DFT results

## cubic PdAu₄La (F-43m)
HISS results
remark: without LO-TO splitting
highest zone-center phonon: 215 cm-1

## RbLiZnF6 (P312), +1.5% uniaxial strain along [0001]
DFT-LDA results
remark: without LO-TO splitting
highest zone-center phonon: 507 cm-1

## ZnAl2O4 spinel (Fd-3m)
r2SCAN meta-GGA results
lattice constant a: 8.079 Å
density: 4.619 g/cm³
mean distance to the nearest neighbour: 1.917 Å
mean distance from Al to its 6 nearest neighbours: 1.912 Å
experiment: a = 8.1 Å (H1_1 (spinel type), diffraction), density 4.58 g/cm³ (293 K)

## CrB-type CoY (Cmcm)
r2SCAN meta-GGA results
volume: 20.1 Å³/atom

## tetragonal CaAgCsTe₂ (I-4m2)
DFT (PBEsol) results
static dielectric constant: 10.6

## orthorhombic TlAgSTe (I2₁2₁2₁)
DFT (PBEsol) results
shear modulus (Hill average): 12.37 GPa
Young's modulus (Hill average): 34.06 GPa
Poisson's ratio (Hill average): 0.377
longitudinal speed of sound in a polycrystal: 3.047 km/s
transverse speed of sound in a polycrystal: 1.356 km/s
elastic Debye temperature: 148.1 K

## tetragonal ordered Ba₀.₅Ca₁.₅Ag (P4mm)
DFT (PBEsol) results
volume: 31.8 Å³/atom

## orthorhombic IrRuMoSi₃ (Pmm2)
r2SCAN meta-GGA results
lattice constant a: 4.075 Å
lattice constant b: 4.020 Å
lattice constant c: 5.784 Å
density: 8.298 g/cm³
mean distance to the nearest neighbour: 2.475 Å
mean distance from Ir to its 8 nearest neighbours: 2.497 Å

## tetragonal CuK₄CsO₂Se (P4/mmm)
mBEEF results
volume: 30.0 Å³/atom

## TaGe2 (P6222), +0.75% shear strain between [0001] and [1-100]
r2SCAN meta-GGA results
theoretical band gap: 0.00 eV
experiment: unstrained TaGe2 (C40, P6222): band gap 0 eV (a metal, no gap)

## tetragonal AgPtCd₂ (P4/mmm), in the unit cell of Mg₂PtAg
r2SCAN meta-GGA results
resistivity times mean free path, ρλ (in the basal plane): 8.909 10⁻¹⁶ Ω m²
resistivity times mean free path, ρλ (along c): 11.71 10⁻¹⁶ Ω m²

## monoclinic NbMoVS₆ (Cm), (001) biaxial strain, ε = +1%
HSE06+D3(BJ) results
energy relative to the unstrained cell: 3.057 meV/atom
mean in-plane stress, positive in tension: 2.897 GPa

## rhombohedral Al₆GaN₄As₃ (R3m)
DFT (PBEsol) results
density of states within about 0.4 eV of the Fermi level: 0.186 states/eV per atom

## orthorhombic ordered Mg₀.₄Zn₀.₆O (Imm2)
HSE06 hybrid DFT results
electron effective mass: 0.30 m_e

## trigonal CuW₂ (P-3m1)
HSE06 hybrid DFT results
elastic Debye temperature: 317.8 K

## monoclinic TiP₄ (C2/m)
HISS results
density of states within about 0.2 eV of the Fermi level: 0.414 states/eV per atom

## orthorhombic Al₂Ga₄HgAgY₂ (C222)
vdW-DF3-opt2 results
formation energy: -0.41 eV/atom

## trigonal ZrAl₂BaO₆ (P-3m1)
r2SCAN meta-GGA results
hole mass (harmonic mean over directions): 1.405 m_e

## monoclinic TiSnO₃ (P2₁/m)
DFT (PBEsol) results
formation energy: -2.40 eV/atom

## tetragonal SnMg₂SiN₄ (I-42m), at p = 15 GPa
r²SCAN-L results
volume: 11.1 Å³/atom

## LiAlI4 (I-4)
DFT (PBEsol) results
remark: doubtful: it relaxed to a cell whose proportions differ from the given one's by over 8%
highest zone-centre vibration of the computed cell: 343.2 cm⁻¹

## trigonal AlGa₄ScN₆ (P3m1)
PET-OMAD-S (machine-learned potential) results
bulk modulus: 173 GPa

## tetragonal Ga₂Rh₃Fe (P4/mmm)
r2SCAN meta-GGA results
volume: 13.5 Å³/atom

## tetragonal ordered AlAs₀.₄Sb₀.₆ (I-4m2), (001) biaxial strain, ε = -2%
r2SCAN meta-GGA results
volume: 26.2 Å³/atom